* Sr₄MnSn₃O₁₂ in Im-3m, cubic: r²SCAN+U O 2p orbital occupancy per atom 5.2, centre of gravity of the occupied O 2p states with respect to the top of the valence band -2.16 eV
* RbAuBrCl₂ in C2/m, monoclinic: r²SCAN+rVV10 Rb 4p orbital occupancy per atom 6.0, centre of gravity of the occupied Rb 4p states with respect to the top of the valence band -9.77 eV, Au 5d orbital occupancy per atom 9.3, centre of gravity of the occupied Au 5d states with respect to the top of the valence band -3.15 eV, Br 4p orbital occupancy per atom 5.5, centre of gravity of the occupied Br 4p states with respect to the top of the valence band -1.94 eV
* La₂Rh₄Ge₃ in Cmce, orthorhombic: DFT-r2SCAN La 5d orbital occupancy per atom 2.2, centre of gravity of the occupied La 5d states with respect to the Fermi energy -3.01 eV, La 4f orbital occupancy per atom 0.2, centre of gravity of the occupied La 4f states with respect to the Fermi energy -2.15 eV, Rh 4d orbital occupancy per atom 8.3, centre of gravity of the occupied Rh 4d states with respect to the Fermi energy -2.75 eV
* ZrS₃ in P2₁/m, monoclinic: r²SCAN+rVV10 Zr 4d orbital occupancy per atom 2.7, S 3p orbital occupancy per atom 4.4, centre of gravity of the occupied S 3p states with respect to the top of the valence band -2.75 eV
* C₁₅H₂₀O₂ in Cc, monoclinic: r²SCAN+rVV10 C 2p orbital occupancy per atom 2.9, centre of gravity of the occupied C 2p states with respect to the top of the valence band -4.48 eV, H 1s orbital occupancy per atom 0.7, centre of gravity of the occupied H 1s states with respect to the top of the valence band -4.68 eV, O 2p orbital occupancy per atom 4.6, centre of gravity of the occupied O 2p states with respect to the top of the valence band -3.45 eV
* EuRh(PO4)2 in C2/m: DFT-r2SCAN Eu 5d orbital occupancy per atom 0.9, centre of gravity of the occupied Eu 5d states with respect to the Fermi energy -4.74 eV, Eu 4f orbital occupancy per atom 6.4, centre of gravity of the occupied Eu 4f states with respect to the Fermi energy -0.97 eV, Rh 4d orbital occupancy per atom 7.2, centre of gravity of the occupied Rh 4d states with respect to the Fermi energy -2.52 eV
* SnP₂O₇ in P-1, triclinic: DFT-r2SCAN O 2p orbital occupancy per atom 5.0, centre of gravity of the occupied O 2p states with respect to the top of the valence band -2.61 eV
* Eu₄N₂HBr in R-3m, rhombohedral: DFT-r2SCAN Eu 5d orbital occupancy per atom 1.2, centre of gravity of the occupied Eu 5d states with respect to the Fermi energy -2.74 eV, Eu 4f orbital occupancy per atom 6.8, centre of gravity of the occupied Eu 4f states with respect to the Fermi energy -0.34 eV, N 2p orbital occupancy per atom 4.0, centre of gravity of the occupied N 2p states with respect to the Fermi energy -2.58 eV